Computed values

Q: What does r2SCAN+rVV10 give for adamite (Zn<sub>2</sub>(AsO<sub>4</sub>)(OH))?
A: The D<sub>calc</sub> is 4.51 g/cm^3, the formation energy ΔE<sub>cp</sub> relative to the most competing phases is -14 meV/atom and the cohesion energy is 4.08 eV per atom.
Measurements on Zn2(AsO4)(OH) (Pnnm) find a density of 4.48 g/cm³ (adamite, single crystal).

Task: estimate the r2SCAN+rVV10 result for Ca2AgPCl2 (P63/mmc).
Answer: D<sub>calc</sub> 3.27 g/cm^3, formation energy ΔE<sub>cp</sub> relative to the most competing phases 73 meV/atom and cohesion energy 4.07 eV per atom